- HfZr2Pt3Zn3 [Amm2, no. 38]: BLYP (remark: doubtful: it includes the strain energy of another functional's geometry) ΔH_mix relative to ZrPtZn (P-62m) and HfPtZn (P-62m) -0.392 meV/atom